DFT results

HSE06 ΔSCF on r²SCAN+rVV10 geometries run on hydroxyl-terminated monoclinic HfO2 (-111) (terminal OH: 2.3 nm⁻², bridging OH: 2.3 nm⁻², H2O: 2.3 nm⁻²), surface O atom (bonded to H and Hf, and to Zr of the adsorbate; 0.1 Å below the adsorbate-free surface's top heavy atom) beside the adsorbed product of the step O-H* + Zr(NMe2)4 → O-Zr(NMe2)3* + HNMe2, coverage 0.76 per nm² (remark: its lab check passed, but had no case like this; the product may have lower forms) finished: O 1s BE (vs. E_vac of the adsorbate-free surface, one-point calibration to experiment) = 536.53 eV, O 1s relative binding energy (substrate line set to zero) = 1.81 eV
PBEsol ΔSCF on r²SCAN+rVV10 geometries run on hydroxylated m-ZrO2(-111) at a bridging OH coverage of 4.5 nm⁻², surface O atom (bonded to 2 H and Zr; donating an H bond to O; 0.5 Å above the adsorbate-free surface's top heavy atom) beside reacted 2,2,6,6-tetramethyl-3,5-heptanedione (enol) (split into C11H19O2 (on Zr) and H (on O)), coverage 0.56 per nm² (remark: its lab check passed, but had no case like this; other products may be lower) finished: O 1s BE (vs. E_vac of the adsorbate-free surface, one-point calibration to experiment) = 538.44 eV, O 1s relative binding energy (substrate line set to zero) = 3.61 eV
PBEsol ΔSCF on r²SCAN+rVV10 geometries run on α-cristobalite SiO2(101) with 4.9 Si-H sites per nm², O atom (in C2H5O2; bonded to H and C; donating an H bond to O) of reacted acetic acid (turned into C2H5O2 (with H from the slab, on Si)), coverage 0.61 per nm² (remark: its lab check passed, but had no case like this; other products may be lower) finished: O 1s BE (vs. E_vac of the adsorbate-free surface, one-point calibration to experiment) = 538.36 eV, O 1s relative binding energy (substrate line set to zero) = 0.65 eV
HSE06 ΔSCF on r²SCAN+rVV10 geometries run on In2O3(111) (bixbyite, hydroxylated, bridging OH: 3.4 nm⁻²), surface O atom (bonded to 3 In, and to Zn of the adsorbate; 0.4 Å below the adsorbate-free surface's top heavy atom) beside the adsorbed product of the step O-ZnEt* + H2O → O-Zn(OH)* + C2H6 (earlier: ZnEt2 binds at O-H and loses Et as C2H6), coverage 0.56 per nm² (remark: its lab check passed, but had no case like this; the product may have lower forms) finished: O 1s BE (vs. E_vac of the adsorbate-free surface, one-point calibration to experiment) = 534.11 eV, O 1s relative binding energy (substrate line set to zero) = 0.28 eV
PBEsol ΔSCF on r²SCAN+rVV10 geometries run on α-Al2O3(1-102) after hydroxylation, with 4.1 OH/nm² in terminal and 4.1 OH/nm² in bridging positions, surface O atom (bonded to H and Al, and to Al of the adsorbate; accepting an H bond from O; level with the adsorbate-free surface's top heavy atom) beside reacted AlMe3 (split into C2H6Al (on Al and O) and CH3 (on Al)), coverage 0.82 per nm² (remark: its lab check passed, but had no case like this; other products may be lower) finished: O 1s BE (vs. E_vac of the adsorbate-free surface, one-point calibration to experiment) = 538.05 eV, O 1s relative binding energy (substrate line set to zero) = 2.18 eV
HSE06 ΔSCF on r²SCAN+rVV10 geometries run on bare hexagonal La2O3(0001), surface O atom (bonded to O and 4 La; 2.1 Å below the adsorbate-free surface's top heavy atom) beside reacted SF6 (split into F4S (on La) and 2 × F (on La)), coverage 0.83 per nm² (remark: its lab check passed, but had no case like this; other products may be lower; a little less sure, as it converged slowly) finished: O 1s BE (vs. E_vac of the adsorbate-free surface, one-point calibration to experiment) = 536.25 eV